| compound | symmetry | case | theory | remark | energy difference ΔE with respect to the zincblende phase [meV atom⁻¹] |
|---|---|---|---|---|---|
| boron nitride (BN) | Fm-3m | - | revPBE+D3(BJ) | - | 1737 |
| silicon carbide (SiC) | P-6m2 | - | r²SCAN | doubtful: it includes the strain energy of another functional's geometry | 1479 |
| wurtzite CdTe | P63mc | - | PBEsol+D3(BJ) | - | 5.07 |
| hexagonal zinc selenide | - | - | rSCAN | - | 4.62 |
| rock-salt zinc sulfide | Fm-3m | - | r²SCAN | doubtful: it includes the strain energy of another functional's geometry | 325.6 |
| NaCl-type zinc telluride | - | - | PW91 | doubtful: it includes the strain energy of another functional's geometry | 301.7 |
| BP | P-6m2 | - | TPSS | doubtful: it includes the strain energy of another functional's geometry | 1337 |
| cadmium selenide (CdSe) | P6_3/mmc | - | WC | doubtful: it includes the strain energy of another functional's geometry | 116.2 |
| wurtzite InSb | P63mc | started as Cmc21 | GGA-PBE | - | 12.06 |
| cadmium sulfide (CdS) | P6_3/mmc | - | PET-MAD-S 1.6 (machine-learned potential) | - | 110.6 |